compound	system	theory	remark	quadrupole coupling C_Q of ¹¹⁵In [MHz]	field-gradient asymmetry η
a-InGaZnO₄ model prepared by cooling at 270 K/ps	In atom (with a share of the trapped electrons; neighbours O at 2.12, 2.15, 2.26 and 2.54 Å; nearest metal Zn at 2.72 Å; 1.92 Å from the defect) at an O vacancy (charge 0; the missing O was bonded to 2 In and 1 Zn; nearest metals Zn at 1.7 Å, In at 1.9 Å, In at 2.4 Å, Zn at 2.9 Å and Zn at 3.1 Å)	HSE06 on r2SCAN geometries	such values missed their lab check, which had only other elements; a learned potential made the glass	-368	0.49